Calculated properties

r2SCAN+rVV10 run on B2 NdHg(100)/tetragonal Cu2CdSiTe4(001) interface (remark: this method failed a lab check: work of separation) finished: work of separation per unit area = 2.24 J/m2
r2SCAN+rVV10 run on Fm-3m CoSi2(111) on P63mc GaN(0001)A finished: shortest interatomic distance across the interface = 1.83 Å, interfacial dipole = 1.85 eV
r2SCAN+rVV10 run on monoclinic HfTe3(101)/cubic InAs(110) interface, coincidence cell 2 finished: shortest interatomic distance across the interface = 2.68 Å, interfacial dipole = -0.0240 eV
r2SCAN+rVV10 with HSE06 band edges run on P42/mnm MgF2(100) on F-43m GaP(110) finished: valence band offset (MgF2 relative to GaP) = -6.07 eV, conduction band offset (MgF2 relative to GaP) = 1.35 eV
r2SCAN+rVV10 run on hexagonal Mg(0001)/hexagonal NbN(10-11) interface finished: work of separation per unit area = 2.32 J/m2, shortest interatomic distance across the interface = 2.42 Å, contact potential difference = 0.197 eV
DFT (r2SCAN) run on UNiAs2 (P4/nmm), (112) surface finished: E_surf = 1.21 J/m2
r2SCAN+rVV10 with HSE06 band edges run on scheelite HfGeO4(001)/4H-CdBr2(0001) [4H polytype] interface finished: valence band offset (HfGeO4 relative to CdBr2) = -1.02 eV, conduction band offset (HfGeO4 relative to CdBr2) = 1.33 eV
DFT (r2SCAN) run on copper containing dissolved cadmium at 750 kelvin finished: segregation free energy at grain boundaries (ΔF_seg) = -0.484 eV, minimum segregation energy = -0.812 eV, volume change per solute atom = 8.48 Å³
r2SCAN+rVV10 run on Y4C5 (Pbam, #55), partner: MgO(001), face: (0 0 1) finished: work of adhesion W_ad on MgO(001) (r2SCAN+rVV10) = 0.93 J/m2, ratio of work of adhesion to work of cohesion for the interface with MgO(001) (DFT, r2SCAN+rVV10) = 0.26
r2SCAN+rVV10 with HSE06 band edges run on high-temperature hexagonal BaAl2O4(0001)/orthorhombic KCuO2(010) interface finished: valence band offset (BaAl2O4 relative to KCuO2) = 0.804 eV, conduction band offset (BaAl2O4 relative to KCuO2) = 3.50 eV
r2SCAN+rVV10 run on cubic Mo3Ge(100)/orthorhombic V3B4(001) interface finished: work of separation per unit area = 5.06 J/m2, shortest interatomic distance across the interface = 2.31 Å, contact potential difference = -0.0667 eV
r2SCAN+rVV10 with HSE06 band edges run on orthorhombic NdRhO3(100) with an orthorhombic Pd3B(001) overlayer (remark: this method failed a lab check: a barrier's change between two metals on one substrate; 4f levels left out) finished: electron barrier height = 0.981 eV, hole barrier height = 1.28 eV
r2SCAN+rVV10 run on C2/m Ni3Sn4(001) on R-3 In6WO12(11-20) (remark: this method failed a lab check: work of separation) finished: work of separation per unit area = 1.25 J/m2
DFT (r2SCAN) run on AlSiP (P3m1, #156) finished: shear modulus = 56 GPa, Young's modulus E = 139 GPa
r2SCAN+rVV10 with HSE06 band edges run on F-43m BeTe(100) on Fm-3m BaO(100), fit 2 finished: valence band offset (BeTe relative to BaO) = 2.44 eV, conduction band offset (BeTe relative to BaO) = 1.60 eV
r2SCAN+rVV10 run on tetragonal Ta2Si(101)/orthorhombic PdP2O6(010) interface, coincidence cell 2 finished: shortest interatomic distance across the interface = 2.01 Å